## CsMg₄SbAs₂ [P4/mmm, no. 123], (100) in-plane biaxial strain of +2%
HSE results
m_e*: 0.22 m_e